Simulation summary

Ir3PtGe4 in Pm, Cu substituting for Ir (site 1 of 3), 1 in 12 | HSE06 | ΔE_sub 0.43 eV
(100)-oriented BaCaCdSb2 surface in Cmc21, #36, d_slab = 4.7 Å | r²SCAN | specific surface energy 0.70 J/m^2
(101)-oriented CaLaCo4Ge4 surface in P4/mmm, #123, d_slab = 14.8 Å | r²SCAN | specific surface energy 1.52 J/m^2
MgHf3N4 in Pm-3m, #221, V_N (q = 0) center (next to 4 Hf and 2 Mg), supercell of 32 atoms | r²SCAN | average DOS within approximately ±0.4 eV of the Fermi level 0.181 states/eV per atom